compound & space group & system & theory & result \\
\hline
YCu2Sn2 & P4/nmm & -2% biaxial strain in the (001) plane & r²SCAN+D3(BJ)-ATM & density of states within about 0.2 eV of the Fermi energy 0.316 states/eV per atom; ⟨σ$_{∥}$⟩ (tension positive) -2.131 GPa \\
hcp Mg & - & ε$_{biax}$ = +3% in the (0001) plane & PET-OMat-S (machine-learned potential) & strain energy per atom 7.764 meV/atom; ⟨σ$_{∥}$⟩ (tension positive) 1.724 GPa \\